Simulation summary

Compound & Symmetry & Case & Functional & Remark & Highest zone-center phonon [cm⁻¹] \\
\hline
rhombohedral HgPb$_3$Se$_3$Te & R3m & pressure: 8 GPa & PET-OMAD-S (machine-learned potential) & without LO-TO splitting & 162 \\